Computed values

1. Rb2K3InI6 in C2/m: r2SCAN+rVV10 mean electron mass 0.76 electron masses
2. Y4Rh3 in I-43d: r²SCAN shear modulus 23.3 GPa, Young's modulus 64.0 GPa, Poisson ratio 0.38, density 7.01 g/cm³, hydrostatic bulk modulus 86.8 GPa, universal anisotropy index 1.2
3. ScZrRhZn in P4mm: r²SCAN mean Bader basin volume (Sc) 11.1 Å³, mean Bader basin volume (Zr) 14.9 Å³, mean Bader basin volume (Rh) 23.9 Å³, mean Bader basin volume (Zn) 21.0 Å³
4. LiNiPO4 in Cmcm: r2SCAN+U field gradient Vzz (Li) -0.24 ×10²¹ V/m², field gradient's asymmetry (Li) 0.04, quadrupole coupling size (Li) 0.233 MHz, highest NQR line (Li) 0.117 MHz, field gradient Vzz (Ni) -4.01 ×10²¹ V/m², field gradient's asymmetry (Ni) 0.10